DFT results

Compound	Symmetry	Functional	Remark	Result	observed
CaSmGa₂Al₂	Imm2, No. 44	r2SCAN meta-GGA	-	ρ 5.20 g/cm3; formation energy ΔEcp relative to the most competing phases 73 meV atom⁻¹; Fermi-level density of states 0.52 per eV per atom	-
Pt₃Sb₂	Ibam, No. 72	r2SCAN meta-GGA	-	¹²¹Sb quadrupole coupling constant 5.68 mm/s	-
La₆WO₁₂	R3̄, No. 148	AMSET without the carriers' screening of phonons (r2SCAN's bands fitted to HSE06's, with spin-orbit coupling)	-	relative contribution of polar optical phonons to electron scattering in the pure crystal at 900 K 68 %; best-to-worst-axis S²σ ratio at 900 K from AMSET, at the electron concentration that maximizes the best-axis S²σ 1.8; AMSET-calculated best-axis power factor (PF) at 900 K, maximized over electron concentration 0.3 μW/(cm K²); n-type electrical conductivity from AMSET at a carrier density of 10¹⁹ cm⁻³ and T = 900 K 0.00 S/cm; electron drift mobility μ computed using AMSET at a carrier density of 10¹⁹ cm⁻³ and 900 K 0.0 cm2/V·s	-
Mn₃O₂F₄	P4₂/mnm, No. 136	r2SCAN meta-GGA	-	ρ 4.31 g/cm3; formation energy ΔEcp relative to the most competing phases 21 meV atom⁻¹; cohesive energy Ec 4.67 eV/atom	-
LaNiGe2	Cmcm	r2SCAN, for the best-conducting or the mean polarisation	above a zero of ε1 at 1.77 eV that is too damped to count	lowest plasmon energy for the most conductive or the average polarisation 14.96 eV	-
sodium ferrate(IV) (Na₄FeO₄)	P1̄, No. 2	r2SCAN+U	-	bulk modulus 58 GPa	-
MgMn₂(PO₄)₂F₂	P1̄, No. 2	r2SCAN+U	-	magnetization M 0.00 μB per atom	-
CuAsO₄	Cmcm, No. 63	r2SCAN meta-GGA	-	ρ 5.14 g/cm3; formation energy ΔEcp relative to the most competing phases 94 meV atom⁻¹; cohesive energy Ec 3.95 eV/atom; Fermi-level density of states 0.22 per eV per atom	-
ordered MgTe₀.₂₅Se₀.₇₅	Pmn2₁, No. 31	r2SCAN+rVV10	-	magnetization M 0.00 μB per atom	-
kesterite Cu2ZnSiS4	I-4	HSE06 hybrid DFT	-	calculated direct band gap 3.04 eV	Cu2ZnSiS4 (wurtz-stannite, Pmn21): smallest direct gap 3.32 eV (300 K)
NbI₂Cl₂	Immm, No. 71	r2SCAN+rVV10	-	lattice thermal conductivity along the a axis at room temperature from the Boltzmann transport equation with r2SCAN 4.22 W/m·K; BTE-calculated b-direction phonon thermal conductivity κph at room temperature in r2SCAN 0.97 W/m·K; lattice thermal conductivity κL in the c direction at room temperature from the phonon BTE with the r2SCAN functional 0.83 W/m·K; phonon mean free path at which the normalized cumulative κL reaches 0.5 (BTE with r2SCAN, T = 300 K) 24.1 nm; Tr(κL)/3 of the isotopically pure material at room temperature (BTE, r2SCAN functional) 2.02 W/m·K; 4-phonon to total scattering rate ratio for heat-carrying modes (phonon BTE, r2SCAN, 300 K) 17.6 %	-
AgBiO2	P21/m	vdW-DF3-opt2	-	volume per atom 17.9 Å³ per atom	-